Computed values

[HSE06 ΔSCF on r2SCAN+rVV10 geometries] bare, unpassivated (-111) surface of the monoclinic polymorph of HfO₂, surface Hf atom (bonded to 6 O, and to S of the adsorbate; 1.3 Å below the adsorbate-free surface's top heavy atom) beside reacted H2S (split into SH (on Hf) and H (on O)), 0.76 nm⁻² coverage (remark: its lab check passed, but had no case like this; its calibration, in a metal, may not carry over; other products may be lower; less sure for a transition metal in a compound): Hf 4f7/2 BE (vs. E_vac of the adsorbate-free surface, one-point calibration to experiment) = 21.42 eV
[CCSD(T) with measured sublimation enthalpies and rev-vdW-DF2's formation energy of the solid] reaction Ni(acac)2(g) + 5 AlH3(N(CH3)3)(g) → NiAl3(s) + 2 AlH2(acac)(g) + 5 N(CH3)3(g) + 11/2 H2(g), acac: acetylacetonate: ΔH_298K for the reaction = -3.76 eV
[HSE06 ΔSCF on r2SCAN+rVV10 geometries] Si0.5Ge0.5(100), with OH on each dimer's Si and H on its Ge, on alternate sides of the row, O atom (in Cl2HMoO2; bonded to Mo, and to Si and Ge of the surface) of reacted MoO2Cl2 (split into Cl2MoO (on Ge and H) and O (on Ge and Si)), coverage 0.82 per nm² (remark: its lab check passed, but had no case like this; one random arrangement of the alloy; other products may be lower): O 1s BE (vs. E_vac of the adsorbate-free surface, one-point calibration to experiment) = 535.69 eV
[ωB97M-V/SMD//B3LYP-D4] the aqueous cleavage of the B-O bond of B(OH)2-OSi(OH)3 (a cluster model of borosilicate glass) by HF with H3PO4, 3 further explicit waters, etchant at 1 mol/L, its parts already together, associative path (remark: this method missed its lab check): gas-phase electronic energy component of the Gibbs free energy of activation at 25 °C = -98.5 kJ mol⁻¹, ΔΔG‡_solv (continuum model, 25 °C) = 68.0 kJ mol⁻¹, ΔZPE‡ at 25 °C = 16.8 kJ mol⁻¹, finite-temperature enthalpy correction to the Gibbs free energy barrier (without ZPVE) at 25 °C = -6.4 kJ mol⁻¹, −TΔ‡S (25 °C) = 70.4 kJ mol⁻¹
[LAK] YCuIn [P-62m], after r2SCAN structural relaxation: Sharvin conductance per unit area through the (0001) plane = 0.578 ×10¹⁵ S/m², Sharvin conductance per unit area through the (10-10) plane = 0.229 ×10¹⁵ S/m², Sharvin conductance per unit area through the (11-20) plane = 0.227 ×10¹⁵ S/m², Sharvin conductance per unit area through the (10-11) plane = 0.526 ×10¹⁵ S/m²
[ωB97M-V/C-PCM//B3LYP-D4] Si–C bond cleavage in the SiC or SiCO cluster model SiF₃-CH(SiH₃)₂ by OH⁻ in aqueous solution, 3 additional explicit water molecules, 1 M etchant, associative mechanism (remark: this method missed its lab check; in ωB97M-V/SMD it lies below a neighboring minimum, so is no barrier from that side): Gibbs free energy of TS3 (4 H transfers) relative to the separated reactants at 25 °C = 36.9 kJ mol⁻¹
[r2SCAN+rVV10] pseudomorphic Ag on Au(100): ε = (a_∥ − a_0)/a_0, with a_0 from the film's own fcc (100) = 0.6 %
[LAK] O interstitial in an O-enriched TaN(001)/a-Al₂O₃/TaN(001) stack (+4.8 O/nm²), at interface 1, 1.7 Å away from the last atomic plane of the electrode, 8.0×10¹³ cm⁻² (remark: one site in one model): number of electrons transferred from the defect to the electrode (Bader) = -1.05, atoms-in-molecules (AIM) net charge on the oxygen atom = -1.37 e
[hybrid DFT (HSE06)] an O vacancy with added 2 H near the interface of amorphous Al2O3 on amorphous InGaZn4O7, 0.7 Å into the amorphous Al2O3 from interface 1 (remark: one site in one model; a metastable level; the passivant doesn't stay bonded at the defect; includes a wider rearrangement of the stack; this method missed its lab check): E_t − E_v (+3/+2), a-InGaZn₄O₇ = 1.11 eV
[rev-vdW-DF2//r2SCAN+rVV10] ZrCl₄ on AlN(0001) terminated by a 3:1 mix of NH₂ and NH₃ on the top Al atoms, molecularly adsorbed at 1.00 per nm² (remark: not checked against measurements; the slab has an unscreened polarization field): binding energy to the surface (negative if bound) = -1.38 eV
[DFT (r2SCAN)] amorphous In-Ga-Zn oxide (In:Ga:Zn = 5:1:3), Zn atom (neighbours O at 1.94, 2.00, 2.02 and 2.21 Å; H at 1.69 Å; nearest metal In at 2.91 Å; 1.69 Å from the defect) at interstitial H (charge 0; as H on metal; nearest metals Zn at 1.7 Å, In at 2.2 Å, Zn at 2.6 Å, Ga at 3.0 Å and Ga at 3.2 Å) (remark: a learned potential made the glass; the structure isn't a minimum in HSE06; the isotropic part lacks core polarization; this form is never the stable one in HSE06): contact hyperfine coupling to the Zn-67 nucleus = -48.7 MHz, smallest-magnitude principal component of the zinc-67 hyperfine interaction = -27.3 MHz, ⁶⁷Zn HFC tensor principal value of intermediate magnitude = -52.6 MHz, ⁶⁷Zn hyperfine tensor eigenvalue of greatest magnitude = -66.1 MHz
[rev-vdW-DF2] antiparallel bilayer of MoSi2N4 in AbBcBbA AcCbCcA stacking, stacking listed bottom to top, anions in uppercase (remark: not checked against measurements; sensitive to the choice of valence shells): energy relative to AbBcBbA BaAcAaB stacking = 73.01 meV per unit cell, van der Waals gap (distance between facing atomic planes) = 3.456 Å
[rev-vdW-DF2] OH-terminated α-Al₂O₃(0001) with 15.3 bridging OH nm⁻², band of the O-H stretch of OH bonded to two Al (the lower in wavenumber of 2 such; 4 modes per cell) at the reacting site before the step O-H* + MoOCl4 → O-MoOCl3* + HCl, in-plane cell area of 1.4 nm²: ⟨d⟩ of the stretching bonds = 0.972 Å
[DFT (r2SCAN)] beta-Si₃N₄ [P6₃/m], substitutional Ti on the Si site adjacent to the H interstitial, charge +1, C1 symmetry, atom: the defect's H, with 1 N and 1 Ti as neighbours: highest local vibrational mode (LVM) frequency with only this atom allowed to move = 2430 1/cm, second-highest vibrational wavenumber from the single-atom partial Hessian (all other atoms frozen) = 1352 1/cm, single-atom vibrational frequency in the softest direction with all other atoms frozen = 1186 1/cm
[rev-vdW-DF2] CH₂NH₂/TiSi(210) (Si termination, lattice parameters b < c < a): net adsorbate charge (Bader partitioning of the electron density) = -0.62 e, ΔΦ_ads at an area of 0.97 nm² per adsorbate = -0.97 eV, top harmonic vibrational frequency of the adsorbed species = 3435 1/cm
[PBE0-D3(BJ)//ωB97X-D3(BJ)] dissociative electron capture by gaseous (CF₃)₂CHOH to give (CF₃)₂COH⁻ and atomic hydrogen, parent molecule: hexafluoroisopropanol (remark: not checked against measurements): thermodynamic energy threshold E_thr at 0 K = 1.97 eV